Computed values

Sn(OH)Cl (C2/m) / an optimally tuned hybrid (PBE-based, with a spin-orbit correction) / theoretical excess of the least direct gap over the band gap, by the optimally tuned hybrid 0.04 eV
N2Ti2VZn (P63/mmc, hexagonal) / PBEsol / energy of formation -1.16 eV/atom